DFT results

KWF7 in No. 42 was studied in r2SCAN meta-GGA, where its volume equals 20 Å³ per atom. Ni6Fe2O9 in No. 162 was studied in r2SCAN+U, where its volume equals 10 Å³ per atom.